DFT results

At the DFT (r2SCAN) level, Ti₄HfC₂N₃ (R3m, No. 160) shows a density of states within about 0.4 eV of the Fermi level of 0.327 states/eV per atom.

At the HISS level, the (110) surface of Sc2Hf2N3 (C2/m) (9.1 Å film) shows a calculated band gap of 0.00 eV.